Simulation summary

According to DFT-PBEsol, Sn at the Al position in sodalite-type Sr₄Al₆O₁₂S (1/12 substitution) has an energy of substitution of 5.71 eV.
According to r²SCAN+D3(BJ), Se substituting for S (site 3 of 4) in WSnS4 in P-3m1 (1 in 24) has an energy of substitution of 0.34 eV.
At the DFT-PBEsol level, Pb at the Ge position in tetragonal germanium oxide (1/8 substitution) shows an energy of substitution of 3.83 eV.
At the BLYP+D3 level, Si substituting for Al in Ga2AlPAs2 in C2 (1 in 6) (remark: doubtful: it includes the strain energy of another functional's geometry) shows an energy of substitution of 2.10 eV.